Computed values

crystal  space group  method  near-Fermi-level density of states (DOS, window half-width ≈ 0.2 eV) [states/eV per atom]  degree of spin polarisation around E_F [%]  maximum atom-resolved spin moment [Bohr magnetons]
Co-Ni-Pd compound Co4Ni3Pd  P-6m2, #187  DFT (LDA)  1.035  -69.31  1.689